Calculated properties

| Crystal | Method | Remark | E_seg relative to the same defect in bulk NiSi (negative = bound) [eV] |
|---|---|---|---|
| diffusion of the pair of substitutional Mg and a vacancy on Ni sites along the (011) twin boundary in MnP-type NiSi | RPBE | not checked against measurements | -0.85 |